[r2SCAN+rVV10, for the best-conducting or the mean polarisation] rock-salt yttrium monotelluride: energy of the lowest plasmon for the best-conducting or the mean polarisation = 16.10 eV
[r2SCAN, for the best-conducting or the mean polarisation] Pt4Al5Si3 (P-43m, #215): energy of the lowest plasmon for the best-conducting or the mean polarisation = 2.56 eV
[r2SCAN+rVV10, for the best-conducting or the mean polarisation] Na7InS3 (I4/mmm, #139): energy of the lowest plasmon for the best-conducting or the mean polarisation = 2.24 eV
[r2SCAN+rVV10, for the best-conducting or the mean polarisation] low-temperature covellite (copper(II) sulphide): energy of the lowest plasmon for the best-conducting or the mean polarisation = 1.82 eV
[r2SCAN, for the best-conducting or the mean polarisation] ScIrSi (Pnma): energy of the lowest plasmon for the best-conducting or the mean polarisation = 19.68 eV
[r2SCAN, for the best-conducting or the mean polarisation] Y2BiO2 (I4/mmm, #139): energy of the lowest plasmon for the best-conducting or the mean polarisation = 2.31 eV
[r2SCAN, for the best-conducting or the mean polarisation] K3BaMgSi (P4/nmm, #129): energy of the lowest plasmon for the best-conducting or the mean polarisation = 6.29 eV
[r2SCAN+rVV10, for the best-conducting or the mean polarisation] MgZr2Te (Fm-3m, #225): energy of the lowest plasmon for the best-conducting or the mean polarisation = 17.26 eV